Within PBEsol ΔSCF on r2SCAN+rVV10 geometries, a surface O atom (bonded to 2 H and Hf; donating an H bond to O; 0.4 Å above the adsorbate-free surface's top heavy atom) beside reacted BuPO3H2 (split into C4H10O3P (on Hf) and H (on O)) on hydroxylated m-HfO2(-111) with terminal and bridging OH coverages of 2.3 and 2.3 nm⁻² (0.76 nm⁻² coverage) (remark: its lab check passed, but had no case like this; other products may be lower) is found to have an O 1s core-electron binding energy (CEBE) from the adsorbate-free substrate's vacuum level on a scale anchored to one measured line of 538.42 eV and a ΔBE(O 1s) vs. the substrate peak of 3.07 eV.

An O interstitial in zinc oxide (ZnO) (C1 geometry, q = +1) was studied in RPBE at r2SCAN's lattice, where its O–O bond length at the defect equals 1.411 Å.

the reaction BH3* + Br* → BH2* + HBr* on Mo(111) was studied in r2SCAN+rVV10//rev-vdW-DF2 (remark: the same calculation in rev-vdW-DF2 missed its lab check; only an estimate, as no saddle converged), where its transition-state energy relative to the separately adsorbed reactants equals 2.48 eV.

Within ωB97M-V//ωB97X-D3(BJ), the gas-phase dissociation Si(CH2Ph)(OMe)3 → Si(OMe)3 + CH2Ph (remark: not checked against measurements) is found to have a bond dissociation energy (BDE) at 0 K of 3.74 eV.

the gas-phase reaction Ta2(CH3O)10 → 2 Ta(CH3O)5 was studied in ωB97M-V//PBE0-D3(BJ) (remark: not checked against measurements), where its 298 K dissociation enthalpy equals 163.6 kJ/mol.

the reaction CH3O* → HCHO* + H* on Al-terminated θ-CuAl2(001) was studied in optB88-vdW//rev-vdW-DF2 (remark: the same calculation in rev-vdW-DF2 missed its lab check), where its intrinsic activation energy of the surface step, from the adsorbed reactant equals 1.63 eV.

Within ωB97M-V//ωB97X-D3(BJ), the gas-phase dissociative electron attachment e⁻ + Rh(EtCp)(C2H4) → Rh(C2H4) + EtCp⁻ (remark: not checked against measurements) is found to have a 0 K thermochemical threshold energy of 1.49 eV.

CH2NH(a) → CHNH(a) + H(a) on the Ru(10-11) facet was studied in RPBE//rev-vdW-DF2 (remark: not checked against measurements), where its ΔE_rxn (species adsorbed separately) equals -0.49 eV.